First-principles data

optB88-vdW//r²SCAN+rVV10 run on amorphous HfO2 film surface with an areal OH density of 6.7/nm², H2O adsorbed on a full inhibitor layer of HCOOH (bound by HCOOH + OH* → CHO2* + H2O; 6.7 per nm²), 1.19 nm² of surface per supercell (remark: r2SCAN+rVV10 missed its lab check on layers' densities and losses; one patch of a glass that a learned potential made) finished: molecular ΔE_ads (negative for binding) = -0.69 eV